First-principles data

formula & case & functional & remark & result \\
\hline
overlayer of C atoms on hexagonal MoSi₂(101̄1) (Si termination) & supercell area of 1.07 nm² & rev-vdW-DF2 & - & surface work function at 0.9 adsorbates/nm² 4.88 eV; mean Bader charge per adsorbate at 0.9 per nm² -2.34 e \\
Si(100)-(2×1), with one H on each dimer atom & etch step (*O)(*Si)(*SiH)SiF + HF(g) → (*O)(*Si)SiF2 + *SiH2 (HF breaking the Si-Si dimer bond; O inserted in one of its back bonds), 1.18 nm² cell & HSE06-D3(BJ)//r2SCAN+rVV10 & r2SCAN+rVV10 missed its lab check on barriers & activation energy E_a, referenced to the adsorbed state 1.59 eV; E_TS relative to the separated reactants 1.27 eV; activation barrier in the reverse direction 3.01 eV \\
electron-induced cleavage of a free NbO(NH₂)₂ molecule into neutral NbO(NH₂), the NH₂⁺ fragment ion and 2 outgoing electrons & - & CCSD(T)//ωB97X-D3(BJ) & not checked against measurements; some of this molecule's thresholds have a large triples correction & thermochemical reaction threshold ΔE(0 K) 15.74 eV \\
adlayer of Cp on N-terminated ε-TaN(10-11) & supercell area of 1.12 nm² & optB88-vdW//rev-vdW-DF2 & not checked against measurements; lies above a mixture of thinner and denser layers in rev-vdW-DF2 & E_f per adsorbate at 2.7 nm⁻² (average, referenced to CH₄(g) and H₂(g)) 3.93 eV \\
SiO₂ & O primary knock-on atom (PKA), low-quartz structure, struck atom bound to 2 Si, 0 K box of 180 atoms, launched with 14.3 eV of kinetic energy ca. 3° off the [0001] direction and 68° off a direct hit on a bonded atom, O lying 3.0 Å ahead at a lateral offset of 1.2 Å, one simulation & HSE06 on r2SCAN geometries & not checked against measurements & excess potential energy ΔE_pot over the pristine lattice at the trajectory's highest-energy snapshot 12.14 eV \\
CHCOH* → CCOH* + H* on Cu(111) & - & RPBE//rev-vdW-DF2 & not checked against measurements & reaction energy with each species adsorbed separately 0.82 eV \\
HfO₂:Ba (Pca2₁, 3.12% cation-site substitution, 1.56% of O sites vacant for charge balance) & Hf₃₁BaO₆₃ SQS (one configuration), (111) film, in-plane strain +3% biaxial, single domain, long axis labelled 1, polarization axis labelled 3 with its sense taken from the fluorite parent & GGA-PBEsol & not checked against measurements & elastic constant C44 71 GPa; elastic constant C55 38 GPa; elastic constant C66 85 GPa \\
P4mm BaTiO₃(001) slab between two RuO₂-terminated SrRuO₃(001) electrodes held at the same potential & abrupt interfaces, cubic perovskite SrRuO₃ strained to match a single-domain, BaO-terminated film of 17 cation planes, biaxial film strain -2% & LDA on r2SCAN+rVV10 geometries & the same calculation in r2SCAN+rVV10 missed its lab check; sensitive to spin; carriers spilled into the film in r2SCAN+rVV10, so barriers and fields reflect a pinned band edge, not the interface; includes any change in the interface's bonding & change in the interfacial barrier E_C − E_F on ferroelectric switching (P away from minus toward the electrode) 1.16 eV \\